Calculated properties

Calculations on a C atom (in a molecule with no bond to the surface; bonded to 2 H and 2 C; one of 2 alike) of intact adsorbed tricarbonyl(1,3-cyclohexadiene)ruthenium on hydroxyl-terminated α-Al2O3(0001) at a bridging OH coverage of 15.3 nm⁻² (θ = 0.73 nm⁻²) with PBEsol ΔSCF on r2SCAN+rVV10 geometries (remark: its lab check passed, but had no case like this) yield a BE(C 1s) relative to E_vac of the surface prior to adsorption (single-line experimental calibration) of 289.84 eV.
With HSE06 ΔSCF on r2SCAN+rVV10 geometries, we obtain for a C atom (in C6H16HfN2; bonded to 2 H, N and C; one of 2 alike) of the adsorbed product of the step O-H* + O-Hf(NEtMe)3* → (O)2Hf(NEtMe)2* + HNEtMe (earlier: Hf(NEtMe)4 binds at O-H and loses NEtMe as HNEtMe) on amorphous HfO2 surface with OH at an areal density of 6.7 nm⁻² (θ = 0.84 nm⁻²) (remark: its lab check passed, but had no case like this; one small patch, and a learned potential made the glass; the product may have lower forms) a BE(C 1s) relative to E_vac of the surface prior to adsorption (single-line experimental calibration) of 290.15 eV.
With HSE06 ΔSCF on r2SCAN+rVV10 geometries, we obtain for a C atom (bonded to 3 H and Al) of intact adsorbed AlMeCl2 on (101)-oriented α-cristobalite SiO2 with surface concentrations of 2.4 × 10¹⁴ OSi(CH3)3/cm² and 2.4 × 10¹⁴ OH/cm² (θ = 0.61 nm⁻²) (remark: its lab check passed, but had no case like this; one of several forms of this termination) a BE(C 1s) relative to E_vac of the surface prior to adsorption (single-line experimental calibration) of 288.36 eV.
Calculations on a C atom (bonded to 2 H, N and C; C-N 1.52 Å, C-C 1.52 Å; one of 3 alike) of intact adsorbed SiH2(NEt2)2 on bare (0001) β-Si3N4 (θ = 0.67 nm⁻²) with PBEsol ΔSCF on r2SCAN+rVV10 geometries (remark: its lab check passed, but had no case like this; the surface is metastable, as it has a lower form; partly dissociated, with a bond stretched by over 18%; at best metastable, as a reacted form is lower) yield a BE(C 1s) relative to E_vac of the surface prior to adsorption (single-line experimental calibration) of 291.48 eV.
With r2SCAN ΔSCF on r2SCAN+rVV10 geometries, we obtain for a C atom (in C2H3O2; bonded to 2 O and C) of reacted acetic acid (split into C2H3O2 (on Zn) and H (on O)) on hydroxylated hexagonal (wurtzite) ZnO(10-10) with terminal OH at 3.0, bridging OH at 3.0 and H2O at 3.0 per nm² (θ = 0.75 nm⁻²) (remark: other products may be lower; less sure, as electrons probably drifted into a level that the hole pulls down) a BE(C 1s) relative to E_vac of the surface prior to adsorption (single-line experimental calibration) of 293.22 eV.
Calculations on a C atom (bonded to H and 2 C; one of 4 alike) of intact adsorbed MgCp2 on clean monoclinic ZrO2(-111) surface (θ = 0.75 nm⁻²) with PBEsol ΔSCF on r2SCAN+rVV10 geometries (remark: its lab check passed, but had no case like this; partly dissociated, with a bond stretched by over 18%) yield a BE(C 1s) relative to E_vac of the surface prior to adsorption (single-line experimental calibration) of 289.14 eV.
Calculations on a C atom (bonded to O and 2 Co; one of 2 alike) of intact adsorbed Co2(CO)8 on clean Cu(111) surface (θ = 1.14 nm⁻²) with RPBE ΔSCF on r2SCAN+rVV10 geometries (remark: its lab check passed, but had no case like this; at best metastable, as a reacted form is lower) yield an E_B(C 1s) (E_F = 0, calibrated to one experimental line) of 285.81 eV.